Zr₂S₃Se, sheet, -0.8% in-plane biaxial strain; LDA+SOC (remark: doubtful); electron effective mass m* 1.66 m_e
GeSc4Te7 (P-3m1), +0.8% biaxial strain in the (0001) plane; DFT-PBE; electron effective mass m* 0.63 m_e
Ca2TiPbO6 (P4/mmm); DFT-PBEsol; electron effective mass m* 0.22 m_e
orthorhombic aluminum tantalate (AlTaO₄) (Cmc2₁); DFT-PBE (remark: doubtful); electron effective mass m* 2.07 m_e
monoclinic Pb₂SbTaS₆ (C2/m); LAK; electron effective mass m* 0.25 m_e
monoclinic HgZn₅Te₆ (Cm); DFT-r2SCAN; electron effective mass m* 0.09 m_e
rhombohedral ZrSn₃S₈ (R3̄m); DFT-PBEsol; electron effective mass m* 0.47 m_e
orthorhombic MoWO₆ (Amm2), biaxially strained by +1.6% in the (001) plane; DFT-PBEsol; electron effective mass m* 0.40 m_e
monoclinic PbSi₂N₄ (P2₁/m); DFT-PBEsol; electron effective mass m* 0.41 m_e
tetragonal Ga₄P₂AsSb (P4̄2m); PBE+D3(BJ); electron effective mass m* 0.04 m_e
rhombohedral CuNbO₃ (R3̄c), uniaxial strain ∥ [11̄00]: -3.6%; DFT (LDA) (remark: doubtful: the gap is so narrow that the bands may be inverted); electron effective mass m* 0.46 m_e
trigonal In₂Ga₂SSe₃ (P3m1); PBEsol+D3(BJ); electron effective mass m* 0.09 m_e
monoclinic lithium tellurite (Li₂TeO₃) (Cc), biaxially strained by -1% in the (100) plane; DFT-PBE; electron effective mass m* 1.15 m_e
Mg2Cd2Se3Te (Pmm2); GLLB-SC; electron effective mass m* 0.17 m_e
orthorhombic BST50 (BaSrTi₂O₆) (Amm2); DFT-PBE; electron effective mass m* 0.75 m_e
tetragonal InAlSb₂ (P4̄m2), (110) plane strained biaxially by +2%, remaining dimensions unchanged; revPBE (remark: doubtful: the gap is so narrow that the bands may be inverted); electron effective mass m* 0.03 m_e
Zr2N2S (P63/mmc), +3% uniaxial strain along [1-100], other dimensions held; DFT-r2SCAN; electron effective mass m* 0.44 m_e
hexagonal Mo₂SSe₃ (P6̄m2), biaxially strained by -0.5% in the (0001) plane; DFT-PBEsol; electron effective mass m* 0.64 m_e
monoclinic Mo₂F₅ (C2/c); DFT-r2SCAN (remark: not the ground state; doubtful); electron effective mass m* 1.18 m_e
monoclinic Hf₂TiS₆ (C2/m), (001) plane strained biaxially by +2%, remaining dimensions unchanged; r2SCAN+D3(BJ) (remark: doubtful); electron effective mass m* 0.94 m_e
rhombohedral GaAlO₃ (R32); DFT (LDA); electron effective mass m* 0.32 m_e
trigonal SnSi₅C₆ (P3m1), (101̄0) plane strained biaxially by -3.6%, remaining dimensions unchanged; GFN1-xTB (tight binding); electron effective mass m* 0.78 m_e
tetragonal Ca₂WTeO₈ (I4̄), (100) plane strained biaxially by -3%, remaining dimensions unchanged; DFT-r2SCAN; electron effective mass m* 1.24 m_e
tetragonal SrYGaO₄ (I4mm), 12 GPa; DFT (LDA); electron effective mass m* 0.55 m_e